Computed values

DFT (r2SCAN) run on Mg2BiSe (#166) finished: nearest neighbours (Mg–Se) = 2.74 Å, nearest neighbours (Mg–Bi) = 3.05 Å
DFT (r2SCAN) run on Nb3Mo2Ru (#123) finished: nearest neighbours (Nb–Mo) = 2.75 Å, nearest neighbours (Nb–Ru) = 2.78 Å
DFT (r2SCAN) run on MgZnZrO4 (#74) finished: nearest neighbours (Zn–O) = 2.00 Å, nearest neighbours (Zr–O) = 2.07 Å, nearest neighbours (Mg–O) = 2.10 Å
r²SCAN+rVV10 run on Ce2SnBr8 (#12) finished: nearest neighbours (Ce–Br) = 2.92 Å, nearest neighbours (Sn–Br) = 2.94 Å
DFT (r2SCAN) run on Ba5Pd2Au5 (#12) finished: nearest neighbours (Pd–Au) = 2.76 Å, nearest neighbours (Au–Au) = 2.94 Å, nearest neighbours (Ba–Au) = 3.25 Å, nearest neighbours (Ba–Pd) = 3.32 Å
DFT (r2SCAN) run on La2Ti3O9 (#4) finished: nearest neighbours (Ti–O) = 1.75 Å, nearest neighbours (La–O) = 2.34 Å
r²SCAN+rVV10 run on Ba2AuGaN (#11) finished: nearest neighbours (Ga–N) = 1.88 Å, nearest neighbours (Au–Ga) = 2.61 Å, nearest neighbours (Ba–N) = 2.66 Å
r²SCAN+rVV10 run on CaInSe2 (P4/mmm) finished: nearest neighbours (Ca–Se) = 2.93 Å, nearest neighbours (In–Se) = 2.93 Å
r²SCAN+rVV10 run on Tl3Cu2Br4Cl2 (#139) finished: nearest neighbours (Cu–Cl) = 2.36 Å, nearest neighbours (Cu–Br) = 2.51 Å, nearest neighbours (Tl–Cl) = 3.06 Å, nearest neighbours (Tl–Br) = 3.34 Å
DFT (r2SCAN) run on Y5Ga2Ge2 (Cmce) finished: nearest neighbours (Ga–Ga) = 2.59 Å, nearest neighbours (Y–Ge) = 2.98 Å
r²SCAN+rVV10 run on C16H11OCl (#1) finished: nearest neighbours (C–H) = 1.08 Å, nearest neighbours (C–O) = 1.23 Å, nearest neighbours (C–C) = 1.35 Å, nearest neighbours (C–Cl) = 1.74 Å
r²SCAN+U run on Cs2Co3RhF12 (C2/m) finished: nearest neighbours (Co–F) = 1.95 Å, nearest neighbours (Rh–F) = 1.97 Å, nearest neighbours (Cs–F) = 3.13 Å